Computed values

## substitutional Cl at the O site in a-InGaZnO with In:Ga:Zn = 1:1:2, where the host O atom was bonded to Zn at 1.94 and 2.00 Å, to In at 2.12 Å and to Ga at 2.14 Å
HSE results
remark: a learned potential made the glass; not checked against measurements; one site in one model; includes a lasting rearrangement of the glass
Fermi level, counted upwards from the conduction band minimum, at which the ion takes two electrons and parts into a neutral O vacancy and a distant ion (charge +1): 0.34 eV

## substitutional Cl at the O site in a-InGaZnO with In:Ga:Zn = 2:1:1, O site, d(In–O) = 2.02, 2.06, 2.12 Å in the defect-free cell
HISS results
remark: a learned potential made the glass; not checked against measurements; one site in one model
Fermi level, counted upwards from the conduction band minimum, at which the ion takes two electrons and parts into a neutral O vacancy and a distant ion (charge +1): 0.09 eV

## substitutional F at the O site in a-InGaZnO with In:Ga:Zn = 2:3:1, at an O site with original bond lengths of 1.85 and 2.02 Å (Ga–O) and 2.09 Å (In–O)
HSE06 (relaxed in HSE06) results
remark: a learned potential made the glass; not checked against measurements; one site in one model
Fermi level, counted upwards from the conduction band minimum, at which the ion takes two electrons and parts into a neutral O vacancy and a distant ion (charge +1): 0.45 eV

## F on O's site in amorphous In-Ga-Zn oxide (In:Ga:Zn = 3:1:1), at an O site originally bonded to Zn at 2.00 Å, Zn at 2.06 Å, In at 2.12 Å, In at 2.21 Å
HSE06 (relaxed in HSE06) results
remark: a learned potential made the glass; not checked against measurements; one site in one model
Fermi level, counted upwards from the conduction band minimum, at which the ion takes two electrons and parts into a neutral O vacancy and a distant ion (charge +1): 0.82 eV

## substitutional F at the O site in a-InGaZnO with In:Ga:Zn = 3:2:1, O site, originally CN = 4 with r(Ga–O) = 1.85, 1.97 Å and r(In–O) = 2.25, 2.63 Å
HISS results
remark: a learned potential made the glass; not checked against measurements; one site in one model
Fermi level, counted upwards from the conduction band minimum, at which the ion takes two electrons and parts into a neutral O vacancy and a distant ion (charge +1): 0.29 eV

## F_O defect in a-In-Zn-O (In/Zn = 1/1), at an O site with original bond lengths of 1.86 and 1.88 Å (Zn–O) and 2.07 Å (In–O)
DD-PBE0 results
remark: a learned potential made the glass; not checked against measurements; one site in one model
Fermi level, counted upwards from the conduction band minimum, at which the ion takes two electrons and parts into a neutral O vacancy and a distant ion (charge +1): 0.18 eV

## substitutional F at the O site in a-InGaZnO with In:Ga:Zn = 1:3:2, nearest neighbors of the original O atom: Ga (1.85 Å), In (2.06 Å), In (2.12 Å), Zn (2.47 Å)
HSE results
remark: a learned potential made the glass; not checked against measurements; one site in one model; it settled at another place or with other bonds
Fermi level, counted upwards from the conduction band minimum, at which the ion takes two electrons and parts into a neutral O vacancy and a distant ion (charge +1): 0.30 eV

## F_O defect in a-In-Ga-O (In/Ga = 2/1), O site, originally CN = 4 with r(Ga–O) = 1.87, 1.89 Å and r(In–O) = 2.41, 2.47 Å
DD-PBE0 results
remark: a learned potential made the glass; not checked against measurements; one site in one model; includes a lasting rearrangement of the glass
Fermi level, counted upwards from the conduction band minimum, at which the ion takes two electrons and parts into a neutral O vacancy and a distant ion (charge +1): 0.64 eV

## F_O defect in a-In-Ga-O (In/Ga = 1/2), at an O site with original bond lengths of 1.94 and 1.97 Å (Ga–O) and 2.19 Å (In–O)
r²SCAN results
remark: a learned potential made the glass; not checked against measurements; one site in one model
Fermi level, counted upwards from the conduction band minimum, at which the ion takes two electrons and parts into a neutral O vacancy and a distant ion (charge +1): 1.10 eV

## Cl on O's site in amorphous In-Ga oxide (In:Ga = 1:1), at an O site originally bonded to Ga at 2.02 Å, In at 2.09 Å, In at 2.17 Å, In at 2.33 Å
DD-PBE0 results
remark: a learned potential made the glass; not checked against measurements; one site in one model
Fermi level, counted upwards from the conduction band minimum, at which the ion takes two electrons and parts into a neutral O vacancy and a distant ion (charge +1): -0.32 eV

## Cl_O defect in amorphous InGaZnO$_{4}$ with a low mass density of 5.53 g cm⁻³, O site originally coordinated by Ga (1.87 Å) and three In (2.11, 2.24 and 2.42 Å)
HSE results
remark: a learned potential made the glass; not checked against measurements; one site in one model; includes a lasting rearrangement of the glass
Fermi level, counted upwards from the conduction band minimum, at which the ion takes two electrons and parts into a neutral O vacancy and a distant ion (charge +1): 0.24 eV

## single F-for-O substitution in amorphous-phase Ga$_{2}$O$_{3}$, O site, d(Ga–O) = 1.85, 1.85, 1.96 Å in the defect-free cell
HSE results
remark: a learned potential made the glass; not checked against measurements; one site in one model
Fermi level, counted upwards from the conduction band minimum, at which the ion takes two electrons and parts into a neutral O vacancy and a distant ion (charge +1): -0.01 eV

## substitutional F at the O site in a-InGaZnO with In:Ga:Zn = 1:2:1, where the host O atom was bonded to Ga at 1.84 and 1.93 Å, to In at 2.10 Å and to Zn at 2.30 Å
HSE06 (relaxed in HSE06) results
remark: a learned potential made the glass; not checked against measurements; one site in one model
Fermi level, counted upwards from the conduction band minimum, at which the ion takes two electrons and parts into a neutral O vacancy and a distant ion (charge +1): 0.23 eV

## Cl_O defect in a-Ga-Zn-O (Ga/Zn = 2/1), O site, d(Ga–O) = 1.84, 1.86, 1.87 Å in the defect-free cell
HISS results
remark: a learned potential made the glass; not checked against measurements; one site in one model
Fermi level, counted upwards from the conduction band minimum, at which the ion takes two electrons and parts into a neutral O vacancy and a distant ion (charge +1): -0.93 eV

## F_O defect in a-In-Zn-O (In/Zn = 2/1), averaged across sites
DD-PBE0 results
remark: a learned potential made the glass; not checked against measurements; the sites that gave a value needn't be typical; some of the neutral vacancies are shallow in r2SCAN, and may ionise in a larger cell
Fermi level, counted upwards from the conduction band minimum, at which the ion takes two electrons and parts into a neutral O vacancy and a distant ion (charge +1): 0.59 eV

## Cl on O's site in amorphous Ga-Zn oxide (Ga:Zn = 1:1), at an O site originally bonded to Ga at 1.83 Å, Ga at 1.88 Å, Zn at 1.99 Å
HSE results
remark: a learned potential made the glass; not checked against measurements; one site in one model; includes a lasting rearrangement of the glass
Fermi level, counted upwards from the conduction band minimum, at which the ion takes two electrons and parts into a neutral O vacancy and a distant ion (charge +1): 0.43 eV

## substitutional F at the O site in a-InGaZnO with In:Ga:Zn = 1:3:6, O site originally coordinated by Ga (1.93 Å) and three Zn (1.96, 1.99 and 2.05 Å)
DD-PBE0 results
remark: a learned potential made the glass; not checked against measurements; one site in one model; includes a lasting rearrangement of the glass
Fermi level, counted upwards from the conduction band minimum, at which the ion takes two electrons and parts into a neutral O vacancy and a distant ion (charge +1): 0.21 eV

## substitutional F at the O site in a-InGaZnO with In:Ga:Zn = 1:4:1, where the host O atom was bonded to Zn at 1.96 and 1.98 Å, to Ga at 2.02 Å and to In at 2.17 Å
HISS results
remark: a learned potential made the glass; not checked against measurements; one site in one model
Fermi level, counted upwards from the conduction band minimum, at which the ion takes two electrons and parts into a neutral O vacancy and a distant ion (charge +1): 0.01 eV